compound; symmetry; system; theory; remark; result
RuCp2 adsorbed on amorphous Si3N4 with 4.3 NH2 and 4.3 NH per nm²; -; intact molecule, surface coverage 0.86 nm^-2; CCSD(T)-corrected RPA+rSE//r2SCAN+rVV10; "not checked against measurements; the cluster correction is less sure than usual; one small patch, and a learned potential made the glass; the surface is metastable, as it has a lower form"; binding energy to the surface (negative if bound) -0.67 eV
otherwise hydrogen-covered silicon (110) face; -; band of the scissor of AsH2 bonded to Si (one mode per cell) at the reacting site after the step AsH3(g) → AsH2* + H* (at two bonded surface atoms (bare Si and bare Si)), in-plane cell area of 1.3 nm²; r2SCAN+rVV10; the product may have lower forms; "ν̃_harm 972 cm-1; harmonic frequency with H replaced by D 692 cm-1"
cyclo[C(CH3)CH2CH2CH2CH] adsorbed on Al/Sc-terminated Al3Sc(111); -; -; rev-vdW-DF2; this method missed its lab check on binding energies; "harmonic Gibbs free energy of adsorption at 10 Pa and 200 °C 0.59 eV; harmonic Gibbs free energy of adsorption at 10 Pa and 300 °C 0.84 eV; harmonic Gibbs free energy of adsorption at 10 Pa and 400 °C 1.09 eV"
gas-phase reaction Rh(allyl)(chd) → Rh(allyl) + chd; -; chd: 1,3-cyclohexadiene; ωB97M-V//PBE0-D3(BJ); not checked against measurements; "BDE at 298 K 229.2 kJ/mol; Gibbs free energy change of the reaction at 298 K and 1 bar 173 kJ/mol; Gibbs free energy change of the reaction at 500 K and 1 bar 134 kJ/mol; Gibbs free energy change of the reaction at 700 K and 1 bar 95 kJ/mol"
HfO₂(-111) (monoclinic, hydroxylated, 2.3 terminal OH nm⁻² + 2.3 bridging OH nm⁻²); -; F atom (bonded to Cl) of intact adsorbed ClF3, 0.76 nm⁻² coverage; r2SCAN on r2SCAN+rVV10 geometries; "partly dissociated, with a bond stretched by over 18%; at best metastable, as a reacted form is lower"; Bader atomic charge q(F) in the electronic ground state -0.47 e
amorphous InGaZnO4 (cooled at 270 K/ps); -; "O atom (bonded to 2 In and 2 Zn; 3.57 Å from the defect) at an O vacancy holding one H (charge +1; as H on metal; the missing O was bonded to 1 In, 1 Ga and 2 Zn; nearest metals Ga at 1.9 Å, In at 2.2 Å, Zn at 2.3 Å, Zn at 2.5 Å and Zn at 3.6 Å)"; LAK on r2SCAN geometries; "such values missed their lab check; a learned potential made the glass; includes a lasting rearrangement of the glass"; NQCC C_Q for ¹⁷O 2.72 MHz
AlF₃(a) → AlF₂(a) + F(a) on the Mo(110) facet; -; -; RPBE//rev-vdW-DF2; -; "reaction barrier measured from the adsorbed reactant 0.56 eV; transition-state level on the energy profile, with the gas-phase reactant as zero -0.73 eV"
GaP; -; Ge-for-P substitution, most stable geometry for each charge state; DFT-HSE06; not checked against measurements; "CTL (0/-1) referenced to the valence band edge, cell volume changed hydrostatically by -1.5% 0.256 eV; CTL (0/-1) referenced to the valence band edge, cell volume changed hydrostatically by +1.5% 0.267 eV; thermodynamic transition level 0/-1 above the valence band edge for -2% biaxial strain on (001), in the most stable defect orientation 0.240 eV; thermodynamic transition level 0/-1 above the valence band edge for +2% biaxial strain on (001), in the most stable defect orientation 0.189 eV; Fermi level above EV at which the stable charge state changes between 0 and -1, for the lowest-energy defect orientation at -1% strain under uniaxial stress along [110] 0.240 eV; Fermi level above EV at which the stable charge state changes between 0 and -1, for the lowest-energy defect orientation at +1% strain under uniaxial stress along [110] 0.249 eV"
gaseous Cd2Cl4 in the saturated vapor over solid CdCl2; -; layered structure, space group R-3m, 1 formula unit per primitive cell; r2SCAN-D4//rev-vdW-DF2; "the same calculation in rev-vdW-DF2 missed its lab check on differences between like compounds; melting and decomposition are ignored"; mole fraction at the temperature giving a vapor pressure of 1 Torr 0.0056
a-SiO₂ slab with 4.1 surface OH per nm²; -; reaction O-H* + Mo(cht)(CO)3 → O-Mo(CO)3(cht·H)* (Mo(cht)(CO)3 = tricarbonyl(cycloheptatriene)molybdenum), A = 1.45 nm² per cell; r2SCAN+rVV10; "one patch of a glass that a learned potential made; the slab has a lower form"; "dTS(H–C) of the bond formed in the reaction 1.40 Å; dTS(Mo–O) of the bond formed in the reaction 3.32 Å; dTS(O–H) of the bond cleaved in the reaction 1.39 Å; lower bound on the imaginary frequency of the transition state 1255 cm-1; ΔE_ZPE of the transition state with respect to the isolated reactants -0.11 eV"
the reaction Rh(CH2CHCH2)3* → Rh(CH2CHCH2)2(CH2CHCH)* + H* on Rh(111) precovered with 5.7 NH per nm²; -; 1.57 nm² cell; RPBE//rev-vdW-DF2; "the barrier may be too low, as DFT didn't follow the whole path; any barrier to entering the layer is left out; DFT didn't follow the whole path"; transition-state level on the energy profile, with the gas-phase reactant as zero 2.38 eV
copper–osmium neutral-atom pair in isolation; -; lowest-energy electronic solution found; scalar-relativistic r2SCAN; -; "energy of the second-lowest electron configuration found relative to the lowest at r = 0.6 Å 0.46 eV; energy of the second-lowest electron configuration found relative to the lowest at r = 0.7 Å 0.09 eV; energy of the second-lowest electron configuration found relative to the lowest at r = 0.8 Å 0.04 eV; energy of the second-lowest electron configuration found relative to the lowest at r = 0.9 Å 0.14 eV; energy of the second-lowest electron configuration found relative to the lowest at r = 1 Å 0.17 eV; energy of the second-lowest electron configuration found relative to the lowest at r = 1.1 Å 0.10 eV"
SrRh2Ge2; I4/mmm; r2SCAN structure; LAK + Boltzmann transport with a constant relaxation time; "the same calculation in r2SCAN missed its lab check on Hall coefficients for a constant mean free path; the mean Hall coefficient's sign depends on the scattering that is assumed"; "low-field Hall coefficient R0 for H ∥ a at T = 295 K 4.88 ×10⁻¹⁰ m³/C; low-field ordinary Hall coefficient RH at 295 K for B ∥ c -3.82 ×10⁻¹⁰ m³/C; orientation-averaged normal Hall coefficient at 295 K (low field, negative for n-type conduction) 1.98 ×10⁻¹⁰ m³/C"
interstitial O₂ in a-In₂O₃; -; EF = E_CBM, with respect to O₂(g), site bordering a void, geometry at charge 0: spin-triplet O₂, both O atoms without metal bonds; HISS; "a learned potential made the glass; not checked against measurements, and a related check on crystals missed; without dispersion; one site in one model"; "ΔEf (charge 0) 0.84 eV; ΔEf (charge -1) 0.76 eV"
InSb; F-43m; antiphase boundary on (110), after sliding sideways from the ideal structure, under 3% compressive strain along the plane's normal, counting the work against that constant stress, repeated every 30 Å; DFT-r2SCAN; "not checked against measurements; a shift away from the gap comes only from the repetition"; "computed BGN 0.062 eV; valence band maximum relative to that of the perfect crystal 0.171 eV; ΔEc relative to the perfect crystal (positive = higher in energy) 0.109 eV"
the reaction CCHCH2CO* + O* → CCHCHCO* + OH* on Ru(0001); -; -; harmonic transition-state theory on rev-vdW-DF2; this method missed its lab check on barriers; "common logarithm of the rate constant of the forward reaction in s⁻¹ per site, at 200 °C and unit coverages 0.9; common logarithm of the rate constant of the forward reaction in s⁻¹ per site, at 300 °C and unit coverages 3.1; common logarithm of the rate constant of the forward reaction in s⁻¹ per site, at 400 °C and unit coverages 4.6; base-10 logarithm of the per-site reverse rate constant in s⁻¹ at 300 °C and unit coverages 5.1"